Computed values

Br5CsLi3Rb [Cm]
functional: WC
compression modulus: 16 GPa

AuCuZn2 [P4/mmm]
functional: MACE-MPA-0 (machine-learned potential)
compression modulus: 114 GPa

Co3Ru3Ta2 [Fmmm]
functional: optPBE-vdW
compression modulus: 256 GPa

F6PdSr [Fm-3m]
functional: SevenNet-l3i5 (machine-learned potential)
compression modulus: 50 GPa